Task: estimate the hybrid DFT (HSE06) result for PbSi3CGe3 (No. 38).
Answer: theoretical energy band gap 0.00 eV

Experimentally, BaTiO3 (Pm-3m) has a band gap of 3.41 eV (thermal gap from high-temperature equilibrium conductivity (above 600 C), conductivity minimum vs PO2).
Task: estimate the GW (G₀W₀@r2SCAN) result for cubic barium metatitanate (No. 221).
Answer: theoretical energy band gap 3.20 eV

Q: What does optB88-vdW give for W2Mo (No. 123)?
A: The atomic volume is 15.9 Å³ per atom.

Task: estimate the DFT (r2SCAN) result for zinc-blende MgSe (F-43m).
Answer: relative energy E_rel vs. the NiAs-type polymorph -20.73 meV per atom